Computed values

Fe₂SrP₄O₁₄ (space group P1̄, #2), nonmagnetic calculation / SCAN (remark: doubtful: it includes the strain energy of another functional's geometry) / energy relative to the ferromagnetic start 1428 meV per Fe atom
Fe₄AsP (space group P2₁/m, #11), nonmagnetic calculation / r2SCAN (remark: doubtful: it includes the strain energy of another functional's geometry) / energy relative to the ferromagnetic start 403.9 meV per Fe atom
cubic FeBaO₃, nonmagnetic calculation / revPBE (remark: doubtful: it includes the strain energy of another functional's geometry) / energy relative to the ferromagnetic start 1139 meV per Fe atom
Bi₂Fe₂Rb (space group I4/mmm, #139), nonmagnetic calculation / r2SCAN (remark: doubtful: it includes the strain energy of another functional's geometry) / energy relative to the ferromagnetic start 1021 meV per Fe atom
FeTa2O6 (space group P42/mnm), no spin / r2SCAN (remark: doubtful) / energy relative to the ferromagnetic start 1255 meV per Fe atom
PtPd₂Fe (space group Fmmm, #69), ferromagnetic (001) planes stacked antiferromagnetically / BLYP (remark: doubtful: it includes the strain energy of another functional's geometry) / energy relative to the ferromagnetic start 23.09 meV per Fe atom
FeB (space group Pnma, #62), nonmagnetic calculation / PW91 (remark: doubtful: it includes the strain energy of another functional's geometry) / energy relative to the ferromagnetic start 120.2 meV per Fe atom
GaFe₃B (space group Pm3̄m, #221), nonmagnetic calculation / PBE / energy relative to the ferromagnetic start 228.6 meV per Fe atom
Pb2FeNbO6 (space group Pmm2), no spin / RPBE (remark: doubtful: it includes the strain energy of another functional's geometry) / energy relative to the ferromagnetic start 1219 meV per Fe atom
Fe₃Se₄ (space group C2/m, #12), nonmagnetic calculation / r2SCAN+rVV10 (remark: doubtful: it includes the strain energy of another functional's geometry) / energy relative to the ferromagnetic start 196.4 meV per Fe atom
Fe₃Zr₂Ge (space group P6₃/mmc, #194), nonmagnetic calculation / r2SCAN (remark: doubtful: it includes the strain energy of another functional's geometry) / energy relative to the ferromagnetic start 659.8 meV per Fe atom
Fe₂LaSrO₆ (space group P4/mmm, #123), nonmagnetic calculation / PBEsol (remark: doubtful) / energy relative to the ferromagnetic start 742.3 meV per Fe atom